the rubidium lithium tungsten oxide RbLiWO₄ (I-4) was studied in GGA-PBEsol, where its lowest Γ-point phonon frequency excluding acoustic modes (imaginary reported as negative) equals 65.30 cm⁻¹, its mean electronic dielectric constant ε_∞ equals 2.563, its n_∞ (orientational average) equals 1.601 and its birefringence Δn (n_e − n_o) equals 0.005.

Within MACE-MPA-0 (machine-learned potential), the tantalum molybdenum nitride TaMoN₂ (Pmm2) is found to have a V/N of 10.5 Å^3/atom.

GaPS₂TeSe (P1) was studied in SCAN, where its m_e* equals 0.83 mₑ.

Within GGA-PBEsol, Ag₂AlAsS₄ (P1) (+2.4% (001) biaxial strain, out-of-plane dimension fixed) is found to have a calculated VBM–CBM gap of 1.22 eV.